First-principles data

freestanding (101)-oriented tetragonal HfO2 (P42/nmc) thin film with a thickness of 6 cation layers, indexed on a 3.6 × 3.6 × 5.2 Å cell, bare, doped with 1 Al for Hf and 1 F for O per 45 Å² cell, dopants in the second cation layer
functional: LDA on r²SCAN+rVV10 geometries
remark: the same calculation in r2SCAN+rVV10 missed its lab check; the doped film is only metastable; the doped film is only metastable with the dopants in the middle
E_seg (referenced to the film center, negative if favorable): -0.018 eV per Al